Calculated properties

Crystal & Case & Functional & Mean width of the phonons, as a share of their frequency, at 750 K by the Boltzmann equation in r2SCAN [%] \\
\hline
B1 BaTe & temperature: 750 & Boltzmann equation in r2SCAN & 3.93 \\